First-principles data

1. low-density non-crystalline InGaZnO4 (mass density 5.24 g/cm³), O atom (bonded to 2 In and 1 Ga; 3.82 Å from the defect) at an O vacancy holding one H (charge -1; as H on metal; the missing O was bonded to 2 In and 2 Zn; nearest metals In at 1.5 Å, In at 2.1 Å, Zn at 2.5 Å, Zn at 2.6 Å and Ga at 3.9 Å): LAK on r²SCAN geometries (remark: such values missed their lab check; a learned potential made the glass; metals trap two of the electrons, and in HSE06 such forms are almost never as stable as charge +1) ¹⁷O QCC (C_Q) 4.24 MHz